* Y₃Sc₄GaN₈ (space group Pmmm): PET-OMat-S (machine-learned potential) volume 13 Å³/atom
* SrAl₂SnO₆ (space group P4/mmm): rigid-ion Morse (force field) elastic constant C44 109.4 GPa